{"formula": "hydroxylated monoclinic HfO2(-111), with 2.3 terminal OH and 2.3 bridging OH per nm²", "case": "HfCl4 adsorbed on a full inhibitor layer of (dimethylamino)trimethylsilane (bound by SiMe3(NMe2) + H* → SiC3H9* + C2H7N; 3.1 per nm²), 1.31 nm² cell, gas at 10 Pa", "xc": "transition-state theory on r2SCAN+rVV10", "remark": "not checked against measurements; with estimated vibrations", "base-10 logarithm of the equilibrium fractional coverage of the intact adsorbate at 250 °C, without reactions": -10.2}
{"formula": "amorphous SiO2 with 4.1 OH/nm²", "case": "reaction O-[C3H9Si]* + AlHMe2 → O-AlHMe* + [C3H9Si]Me (AlHMe2 = hydridodimethylaluminium) at a full inhibitor layer of (dimethylamino)trimethylsilane (bound by SiMe3(NMe2) + H* → SiC3H9* + C2H7N; 2.8 per nm²), 1.45 nm² periodic slab model", "xc": "r2SCAN+rVV10", "remark": "not checked against measurements; one patch of a glass that a learned potential made; the slab has a lower form", "ETS relative to the separated reactants [eV]": 0.52, "activation energy from the adsorbed state [eV]": 1.33, "energy of the adsorbed products relative to the separated reactants [eV]": -0.67, "reaction energy to the fully separated products, referenced to the separated reactants [eV]": -1.18}
{"formula": "clean TiN (100) facet", "case": "reaction [C8H18O3P]* + Ru(tmm)(CO)3 → [C8H18O3P]Ru(tmm)(CO)2* + CO (Ru(tmm)(CO)3 = tricarbonyl(trimethylenemethane)ruthenium) at a full inhibitor layer of octylphosphonic acid (bound by OctPO3H2 → PC8H18O3* + ½ H2; 5.0 per nm²), 1.78 nm² periodic slab model", "xc": "r2SCAN+rVV10", "remark": "not checked against measurements; from a constrained structure, not a true saddle", "ETS relative to the separated reactants [eV]": 3.77, "activation energy from the adsorbed state [eV]": 4.28}